First-principles data

HfIrV [Imma] by r2SCAN → volume 16.1 Å³/atom
NbReSi(231) slab [Ima2] by r2SCAN → surface energy 2.26 J/m2
Ge7Sc3 [Cmmm] by r2SCAN → volume 18.1 Å³/atom
Co2FeSc(111) slab [Fm-3m] by r2SCAN → surface energy 2.16 J/m2
AgAlCdTe3 [I-42d] by r²SCAN+rVV10 → formation energy -0.43 eV/atom
Co2Ga3Mn [P4/mmm] by r2SCAN → ratio of the second-greatest to the greatest of the three principal plasma energies 1, share of sunlight that a flat surface absorbs 46 %, transmittance of daylight through a film 200 nm thick 0.00 %, plasmonic quality −ε1/ε2 at 555 nm 0.00, reflectance at 555 nm 47 %, contrast of the reflectance between polarisations at 555 nm 0 points
distrontium silicate [Imma] by r2SCAN → lattice thermal conductivity in its best direction at 300 K by the Boltzmann equation in r2SCAN 2.92 W/(m K), rise in the lattice thermal conductivity in r2SCAN at 300 K with one isotope of each element 0.41 %
indium(II) telluride [P63/mmc] by AMSET without the carriers' screening of phonons (r²SCAN's bands fitted to HSE06's, with spin-orbit coupling) → mobility of electrons at 600 K by AMSET 100 cm²/(V s), peak power factor with electrons at 600 K by AMSET 24.1 μW/(cm K²), Seebeck coefficient with 10¹⁹ electrons per cm³ at 600 K by AMSET -331 μV/K, peak figure of merit with electrons at 600 K for an assumed lattice 0.88, mobility of electrons at 600 K by AMSET along the second-best axis 92 cm²/(V s), rate at which polar phonons scatter electrons in the pure crystal at 600 K 56.9 per ps
platinum disulphide [R-3m] by r²SCAN+D4 → shear modulus 25 GPa, Young's modulus 65 GPa
BaIn2Al2 [C2/m], no spin by r2SCAN → formation energy -0.37 eV/atom
NbSi3Th [P63/mmc] by r2SCAN → bulk modulus 140 GPa
TiPt2Cu [I4/mmm] by r2SCAN → spin polarisation of the current, negative for the minority spin 0.00 %, lowest plasma frequency of any direction 3.98 eV, highest plasma frequency of any direction 6.21 eV, resistivity times mean free path 12.2 10⁻¹⁶ Ω m², resistivity times mean free path, along the best axis 7.3 10⁻¹⁶ Ω m², resistivity times mean free path, along the worst axis 18.2 10⁻¹⁶ Ω m²
Al4CuInS8 [R3m] by a fit to the RPA's screening (on r²SCAN's bands) → inverse range of the screening 1.29 Å⁻¹
AgLaTe2 [P3m1] by r2SCAN → volume 34.4 Å³/atom
As3SSe2 [P-3m1] by vdW-DF-cx → density 5.32 g/cm³, energy above competing phases 2 meV/atom, states at Fermi level 0.01 per eV per atom
N4Y3Zr2 [C2/m], spin-orbit: if heavy by phonons alone in r²SCAN, at 300 K → phonon-limited resistivity at 300 K 58.14 μΩ cm, mean free path of electrons at 300 K in r2SCAN, with any correction for spin-orbit coupling 5.7 nm